AuS (C2/m, monoclinic), hole transport by r²SCAN+SOC (remark: The undoped crystal's own electrons and holes change the coefficient by 10 μV/K or more up to 10¹⁸ per cm³ at 600 K and up to 10¹⁹ at 900 K, and the second set's often at heavier doping and lower temperature too. Those values, of which some even have their sign reversed, hang on the gap, and on giving electrons and holes the same relaxation time. r2SCAN usually makes a gap too narrow. HSE06 gives these bands a gap of 1.00 eV) → Seebeck coefficient at 900 K (doping 1e+18 per cm³) -123 μV/K, Seebeck coefficient at 900 K (doping 1e+19 per cm³) 184 μV/K, Seebeck coefficient at 900 K (doping 1e+20 per cm³) 321 μV/K, Seebeck coefficient at 900 K (doping 1e+21 per cm³) 158 μV/K
NH4Ga(NH3)F4 (C2/m), holes by HSE06+SOC → Seebeck coefficient at 900 K (doping 1e+18 per cm³) 801 μV/K, Seebeck coefficient at 900 K (doping 1e+19 per cm³) 603 μV/K, Seebeck coefficient at 900 K (doping 1e+20 per cm³) 404 μV/K, Seebeck coefficient at 900 K (doping 1e+21 per cm³) 200 μV/K